Simulation summary

alpha-Al2O3, nitrogen atom occupying an oxygen lattice site paired with the oxygen vacancy, charge +2, spin 1/2, about C1 symmetry, nucleus: Al with 4 O at 1.75 to 1.96 Å and 1 N at 1.86 Å, 1.86 Å from the atom with the most spin
functional: HSE06 hybrid DFT
remark: the sign means little, as η is near 1
quadrupole coupling constant C_Q(²⁷Al): 7.72 MHz
electric field gradient asymmetry parameter: 0.92

wurtzite AlN (space group P63mc), magnesium atom occupying an aluminum lattice site, charge 0, spin 1/2, about C3v symmetry, nucleus: Al with 4 N at 1.89 to 1.90 Å, 2.87 Å from the atom with the most spin
functional: PBEsol on HSE06 geometries
quadrupole coupling constant C_Q(²⁷Al): 1.53 MHz
spin density integrated over the atom's Voronoi cell: -0.002 electrons